We ran N12-SX on SnPSe in Pnna (-2% equibiaxial strain in (001)) and found that its calculated smallest direct gap is 2.342 eV.

We ran HSE06 on ZnAuAlTe<sub>4</sub> in I-4 and found that its calculated band gap is 0.00 eV.

We ran PBEsol on Y<sub>6</sub>CdIn<sub>5</sub> in Cmmm and found that its energy of formation is -0.54 eV per atom.

We ran r2SCAN on Co<sub>2</sub>Zn<sub>2</sub>AlSn in Amm2 and found that its density is 6.992 g/cm³, its mean distance to the nearest neighbour is 2.443 Å, its lattice constant a is 4.253 Å, its lattice constant b is 5.358 Å, its lattice constant c is 8.220 Å and its mean distance from the Al site to its 6 nearest neighbours is 2.529 Å.